Calculated properties

theta-aluminum(III) oxide, vacancy on the Al sublattice, charge +1, spin 1, on the Al site with 4 O at a mean 1.77 Å, about C1 symmetry, nucleus: Al with 6 O at 1.84 to 2.00 Å, 1.89 Å from the atom with the most spin, mean of 2 alike; DD-PBE0 on HSE06 geometries (remark: the state is in doubt); ²⁷Al quadrupolar coupling constant 3.61 MHz; local spin population from Voronoi analysis -0.005 electrons
wurtzite AlN [P63mc], O on N's site next to interstitial H, charge +1, spin 1/2, about Cs symmetry, nucleus: Al with 4 N at 1.88 to 1.90 Å, 4.01 Å from the atom with the most spin; HSE06 (remark: this charge is never the stable one); ²⁷Al quadrupolar coupling constant 1.92 MHz; electric field gradient asymmetry parameter 0.52; local spin population from Voronoi analysis 0.009 electrons; local s-channel spin population (PAW-sphere projection) 0.002 electrons; p-orbital spin population in the atom's PAW sphere 0.004 electrons; atomic d spin population ρd (PAW sphere) 0.001 electrons